Simulation summary

At the r2SCAN meta-GGA level, BeGa2SnP4 [I-42m] shows a density of 4.05 g/cm³, an energy above competing phases of 1 meV/atom and a cohesive energy of 3.70 eV/atom.